DFT results

r2SCAN+U gives Sr3AgFe2O8 (Pmm2) an elastic stiffness constant C11 of 265 GPa, an elastic stiffness constant C12 of 111 GPa, an elastic stiffness constant C13 of 89.4 GPa, an elastic stiffness constant C22 of 205 GPa, an elastic stiffness constant C23 of 68.3 GPa and an elastic stiffness constant C33 of 217 GPa.
r2SCAN+rVV10 shifted to the HSE06 gap gives C10H11Cl2NO2 (#7) a static refractive index n(0) of 1.77, a clamped-ion dielectric permittivity ε(∞) of 3.12, an index of refraction at 589 nm of 1.81, a birefringence in the long-wavelength limit of 0.198, a Δn(589 nm) of 0.225 and a Vd of 22.
DFT (r2SCAN) predicts that Y2IrGa (P4/mmm) has a density of states at the Fermi level with spin-orbit coupling of 0.45 per eV per atom.
DFT (r2SCAN) predicts that orthorhombic La2CoO4 (Cmce) has a TN of 173 K, a molecular-field ordering temperature of 326 K and a paramagnetic Curie temperature θp of -247 K. As measured, La2CoO4 (Cmce) has a Néel temperature of 275 K.
DFT (r2SCAN) gives ZrCo4Pt (F-43m) an interband ε2 at 0.5 eV of 81, an interband ε2 at 0.75 eV of 57, an interband ε2 at 1 eV of 65, an interband ε2 at 1.25 eV of 52, an interband ε2 at 1.5 eV of 33 and an interband ε2 at 2 eV of 17.
DFT (r2SCAN) gives MgAg4Zn4 (#139) a maximum ρλ over the transport axes of 9.93 ×10⁻¹⁶ Ω m².
DFT (r2SCAN) predicts that VZn (#11) has a maximum ρλ over the transport axes of 61.3 ×10⁻¹⁶ Ω m².
DFT (r2SCAN) gives Sc2Ir5P2 (P4/mmm) a heat of formation of -0.97 eV per atom.